First-principles data

Compound  Symmetry  Case  Functional  Remark  Result
CaRhNiSi₂  I4̄m2, tetragonal  -  MACE-MPA-0 (machine-learned potential)  -  elastic stiffness c44 55.07 GPa; Poisson's ratio from the Hill-averaged bulk and shear moduli 0.279; polycrystalline longitudinal sound velocity 5.479 km/s; transverse sound velocity v_t of the polycrystalline aggregate 3.035 km/s; Debye characteristic temperature from elastic data 398.0 K
(001)-oriented α-RhBi₂ surface  -  9.3 Å slab  r2SCAN+D3(BJ)-ATM  -  surface energy 0.94 J m-2
(110)-oriented CrMnAl₂ surface  P4mm, tetragonal  10.2 Å slab  optB86b-vdW  -  N(E) within ~0.2 eV of E_F 0.685 states/eV per atom
Na₂AcBiSe₄  P2/m, monoclinic  neutral O at an interstitial site (Oᵢ), 32 atoms/cell  r²SCAN  -  maximum host-atom displacement 0.403 Å
Ca2Pd3AuSi4  P-4m2  Cd substituting for Au, 1 in 4  r²SCAN  -  N(E) within ~0.4 eV of E_F 0.428 states/eV per atom
FrCrSe₂  R3m, rhombohedral  As incorporated on the Se sublattice (As(Se)) (site 1 of 2), on 1 of 14 sublattice sites  HSE06  -  net magnetic moment of the simulation cell (spin only) 20 μB; maximum site-projected spin moment 3.279 μB
(010)-oriented Ba₂Ir₂BGe₂ surface  C2/m, monoclinic  6.4 Å slab  r²SCAN  -  surface energy 1.10 J m-2
(112̄0)-oriented La₂NiZnO₆ surface  R3̄, rhombohedral  8.2 Å slab  HSE06  -  EA 5.39 eV
cadmium silicon diarsenide  P4̄m2, tetragonal  neutral Cd-on-As antisite defect (Cd(As)), 32 atoms/cell  HSE06  -  N(E) within ~0.4 eV of E_F 0.180 states/eV per atom
Zr4CN2  Imma  -  PBEsol  -  formation energy per atom -1.46 eV/atom
Bi₂Sb₂Te₃Se₃  -  two-dimensional crystal  r2SCAN+D3(BJ)  doubtful  EA 4.82 eV
(001)-oriented K₂TlBr₃ surface  Immm, orthorhombic  7.0 Å slab  HSE06  -  valence band maximum below the vacuum level 5.43 eV